Calculated properties

(100)-oriented orthorhombic Co2NiAgAl4 surface in Cmmm, orthorhombic, 6.0 Å slab by r2SCAN meta-GGA → density of states within about 0.2 eV of the Fermi energy 0.482 states/eV per atom
(10-10)-oriented hexagonal Ni2Si surface in P-62m, hexagonal, 11.1 Å slab by HSE03 → density of states within about 0.2 eV of the Fermi energy 0.360 states/eV per atom
ZrTiN2 in P-3m1, (10-10) surface, 3.6 Å film by DFT-LDA → density of states within about 0.2 eV of the Fermi energy 0.717 states/eV per atom
(0001)-oriented hexagonal Cu3In surface in P63/mmc, hexagonal, 6.4 Å slab by DFT (PBEsol) → density of states within about 0.2 eV of the Fermi energy 0.409 states/eV per atom